Simulation summary

Task: estimate the HSE06 on r2SCAN geometries result for O dopant on the Si lattice site at the Shockley partial with 90° between its line and Burgers vector in cubic Si (space group Fd-3m, cubic) (Burgers vector 1/6⟨112⟩, line along ⟨110⟩, glide plane (111), core structure: glide set, with the double-period reconstruction, one defect per 15.4 Å of line) (remark: the same calculation in r2SCAN missed its lab check).
Answer: Eb to the dislocation (q = 0, Eb > 0 attractive) 2.15 eV

Q: What does DFT (r2SCAN) give for interstitial fluorine at the 90° Shockley partial with an indium core in cubic InP (space group F-43m, cubic) (Burgers vector 1/6⟨112⟩, line along ⟨110⟩, glide plane (111), core structure: glide set, with the double-period reconstruction, one defect per 16.7 Å of line) (remark: this method missed its lab check in Si; includes the potential of a charged line, which depends on the cell)?
A: The defect–dislocation binding energy (>0 attractive), Fermi level 64% up the band gap, core charge +1, bulk charge -1 is 1.25 eV and the Eb to the dislocation (q = +1, Eb > 0 attractive) is 2.58 eV.